bare amorphous HfO2, reaction Ru(PhEt)(Et-chd) → Ru(PhEt)* + Et-chd (Ru(PhEt)(Et-chd) = (1-ethyl-1,4-cyclohexadiene)(ethylbenzene)ruthenium), 1.19 nm² cell
functional: optB88-vdW//r2SCAN+rVV10
remark: r2SCAN+rVV10 missed its lab check on barriers; a lower path may exist; crowded by its periodic images; one patch of a glass that a learned potential made
reaction barrier from the adsorbed state: 1.46 eV
transition-state level, with the zero of energy at the separated reactants: -0.26 eV